DFT results

Q: What does DFT-r2SCAN give for the neutral hydrogen interstitial (H_i) in Al7As6Sb (R3m, No. 160) (calculated in a cell of 42 atoms)?
A: The calculated maximum gap around the Fermi energy is 1.023 eV and the calculated energy gap between occupied and unoccupied states is 0.000 eV.

Q: What does optB88-vdW give for lutetium at the zirconium position (Lu_Zr) (site 2 of 2) in Zr2Nb2WC5 (Cm, No. 8) (on 1 of 6 sublattice sites)?
A: The DOS near EF (about ±0.4 eV) is 0.317 states/eV per atom.

Task: estimate the BEEF-vdW result for a neutral vacant carbon site (Va_C) (site 3 of 3) in ordered Hf0.2Zr0.8C (C2/m, No. 12) (calculated in a cell of 30 atoms).
Answer: DOS near EF (about ±0.4 eV) 0.165 states/eV per atom

Task: estimate the optB88-vdW result for Ti9FeAu17 (I4mm, No. 107).
Answer: DOS near EF (about ±0.4 eV) 0.615 states/eV per atom

Q: What does DFT-HSE06 give for the (110) surface of Pb3SnSe4 (P4/mmm) (9.1 Å film)?
A: The calculated bandgap is 0.87 eV.

Task: estimate the DFT-r2SCAN result for the (0001) surface of ilmenite-type ZnSnO3 (R-3) (14.0 Å film).
Answer: ionization potential (IP) 7.02 eV

Task: estimate the DFT-HSE06 result for the (001) facet of BaTeO4 (P2_1/c, No. 14) (film 20.3 angstroms in thickness).
Answer: surface energy 0.49 J/m^2

Q: What does HSEsol give for the (100) surface of GdZnAsO (P4/nmm) (7.9 Å film)?
A: The magnetic moment is 1.75 Bohr magnetons per atom.